Simulation summary

Ca2SiO4 in P212121 was studied in r2SCAN, where its ΔH_f equals -3.29 eV per atom. As measured, Ca2SiO4 (monoclinic, P21/c) has a formation enthalpy of -2308 kJ/mol.

Within r2SCAN, Bi6IrO12 in P-1 is found to have a ΔH_f of -1.17 eV per atom.